Simulation summary

DD-PBE0 on HSE06 geometries predicts that F on O's site next to Hf on Zr's site in monoclinic ZrO2 in P21/c (charge 0, spin 1/2, on the O site with 3 Zr at a mean 2.09 Å, about C1 symmetry, nucleus: Zr with 6 O at 2.12 to 2.26 Å and 1 F at 2.23 Å, with the most spin) (remark: hardly checked against measurements for such a metal; the orbital term is left out, and may be large; the isotropic part lacks core polarization) has an axial ⁹¹Zr hyperfine coupling b (A∥ = a + 2b) of -12.4 MHz.